bare tetragonal SrTiO3(001), TiO2-ended, ordered monolayer of C6H6O (R-OH → RO* + H*, R = phenyl, H* on a surface anion) by rev-vdW-DF2 (remark: not checked against measurements; a small difference, which magnifies errors) → differential reaction energy per molecule from 2.20 to 3.30 molecules/nm² (negative = favorable) -1.4 eV, differential reaction energy per molecule from 3.30 to 4.95 molecules/nm² (negative = favorable) -1.4 eV